[ωB97M-V//ωB97X-D3(BJ)] gas-phase dissociative ionization e⁻ + GeH2(thf) → GeH2 + THF⁺ + 2 e⁻, thf: tetrahydrofuran (remark: not checked against measurements): thermodynamic threshold (T = 0 K) = 9.97 eV